SiO₂(101) surface in the α-cristobalite phase with a silanol number of 4.9 OH/nm² (single silanols), etch step (*O)SiF3 + CF4(g) → *OCF3 + SiF4(g) (CF4 breaking the last Si-O back bond; once the site has reacted with 2 HF), 1.63 nm² surface cell by RPBE//r2SCAN+rVV10 (remark: not checked against measurements) -> E_ads of the reactant (negative if bound) 0.25 eV, ΔE (separated reactants → separated products) -0.20 eV, ΔE_rxn from isolated reactants to adsorbed products (before desorption) 0.37 eV, E_des of the gaseous product -0.58 eV
Si(100)(2×1)-H, one H atop each dimer atom, etch step H2O2(g) → H2O (near the surface, with no covalent bond to it) + O (on its neighbour Si and the site's own Si), with the surface's Si-Si (the named bond) parted (the first reaction of H2O2 near the Si-Si back bond of (*Si)SiF3; once the site has reacted with 2 HF), 1.18 nm² surface cell by HSE06-D3(BJ)//r2SCAN+rVV10 (remark: not checked against measurements) -> reactant adsorption energy before reaction (negative means binding) -0.30 eV, reaction energy referenced to the separated reactants -5.54 eV